Calculated properties

InP (F-43m) with C on 3.12% of the In sites (6.1×10²⁰ cm⁻³), periodic array of neutral dopants, at the undoped r2SCAN+rVV10 lattice, site symmetry 3m, no spin-orbit coupling by TASK on r2SCAN geometries (remark: not checked against measurements; another form is close in energy, and other methods may prefer it) → computed mean energy of the minority-spin C p level in the gap (above the valence band edge) 1.34 eV, computed bottom of the minority-spin C p level in the gap (above the valence band edge) 1.25 eV, computed top of the minority-spin C p level in the gap (above the valence band edge) 1.38 eV, filling of the minority-spin C p level in the gap 0.0 %, share on C of the minority-spin C p level in the gap 29 %